Calculated properties

surface reaction CH₂C(CH)O* + O* ⟶ CH₂C(C)O* + OH* on the Ru(0001) slab
functional: optB88-vdW//rev-vdW-DF2
remark: the same calculation in rev-vdW-DF2 missed its lab check
activation barrier from the separately adsorbed reactants: 1.57 eV

reaction Sc(acac)3* + H* → Sc(acac)2* + Hacac* on Al/Sc-terminated Al3Sc(111), Hacac: acetylacetone (enol), acac: acetylacetonate
functional: RPBE//rev-vdW-DF2
remark: DFT didn't follow the whole path
activation barrier from the separately adsorbed reactants: 1.81 eV